Calculated properties

Formula & Case & Method & Remark & Result \\
\hline
F on O's site in a stack of monoclinic HfO2(010) between TiN(001) electrodes with 7.5 more O per nm² & in m-HfO2, 4.5 Å from the outermost atomic plane of the electrode at interface 1, coordinated by 3 Hf, 9.4×10¹³ cm⁻² & DFT (r2SCAN) & one site in one model & number of Bader electrons that the electrode gains from the defect 0.37; Bader charge of the F atom -0.81 e; length of the F atom's shortest bond, to Hf 2.200 Å \\
H-for-O substitution in the TiN(001)/a-ZrO2/TiN(001) stack (excess O: 5.2 nm⁻²) & 1.9 Å from the terminating plane of the electrode at interface 1, local bonding 1 Ti + 2 Zr, density per area 8.6×10¹³ cm⁻² & DFT-PBEsol & one site in one model & number of Bader electrons that the electrode gains from the defect 0.36; Bader charge of the H atom -0.57 e \\
Ge_Al substitution in the Mo(110)/amorphous Al2O3/Mo(110) sandwich containing 6.2 extra O per nm² & 2.4 Å off the electrode's outermost plane at interface 1, site: 5 O, 8.9×10¹³ per cm² & LAK & one site in one model & number of Bader electrons that the electrode gains from the defect -0.29; Bader charge of the Ge atom 1.52 e \\